Bi2ScSbSe2Te4, 2D sheet | GGA-PBE (remark: doubtful) | IP 5.44 eV
GeSc2Se2Te2 (Imm2), ε_biax = -1% in the (001) plane | PET-MAD-S 1.6+D3(BJ) (machine-learned potential) | strain energy 2.406 meV/atom | direction-averaged in-plane stress σ_ip (positive for tension) -1.509 GPa
SnSi5 (P3m1) | GFN1-xTB (tight binding) | K_0 76 GPa
Ru3NiGeSi3 (Pm) | PET-OMat-S (machine-learned potential) | E_form -0.46 eV atom⁻¹
Mo2Pt3Pd (Pmm2), ε_biax = -1% in the (001) plane | GGA-PBEsol | electronic density of states near the Fermi level (within about 0.2 eV) 0.597 states/eV per atom | strain energy 5.804 meV/atom | direction-averaged in-plane stress σ_ip (positive for tension) -6.130 GPa
Ni3Sn2Bi2 (Cm) | PET-OMat-S (machine-learned potential) | lowest q = 0 optical phonon frequency ν_opt (minus sign if imaginary) 69.72 cm⁻¹
RuNi (R-3m), ε_biax = +1.6% in the (0001) plane | PET-OMat-S (machine-learned potential) | strain energy 9.685 meV/atom | direction-averaged in-plane stress σ_ip (positive for tension) 7.522 GPa
Ag3SiP7 (P21/m) | PET-OMat-S (machine-learned potential) | E_form -0.04 eV atom⁻¹